Computed values

monoclinic Cd1 F8 Y2 in No. 14 was studied in r²SCAN, where its density equals 5.05 g/cm³, its energy above competing phases equals 34 meV/atom and its cohesive energy equals 5.39 eV/atom.
a tetragonal Ba1 Cu1 Rb1 Se4 Sn1(301) slab in No. 82 was studied in r²SCAN (remark: may be polar), where its surface energy equals 0.30 J/m2.
cubic Al1 Cu12 Ga3 in No. 229 was studied in r²SCAN, where its shear modulus equals 46 GPa and its Young's modulus equals 124 GPa.
rhombohedral Cs10 Si4 Te3 in No. 160 was studied in G₀W₀@r²SCAN (with r²SCAN's spin-orbit coupling added), where its theoretical least direct gap by G0W0 with spin-orbit coupling equals 2.47 eV and its theoretical excess of the least direct gap over the band gap by G0W0 with spin-orbit coupling equals 0.12 eV.